Computed values

Q: What does GGA-PBE give for wurtzite aluminium nitride (-2.4% uniaxial deformation along [11-20])?
A: The calculated minimum direct band gap is 4.320 eV.
In the lab, unstrained AlN (hexagonal, P63mc) shows a band gap of 6.3 eV.

Task: estimate the HSE06@PBE result for Pb₂HfSnO₆ (P4/mmm).
Answer: calculated minimum direct band gap 3.659 eV

Q: What does GGA-PBEsol give for MgZn₂Te₃ (P3m1)?
A: The calculated minimum direct band gap is 1.272 eV.

Q: What does HSE06@PBE give for SnZn₃Hf₄O₁₂ (Im-3) (+2.4% uniaxial deformation along [110])?
A: The calculated minimum direct band gap is 4.758 eV.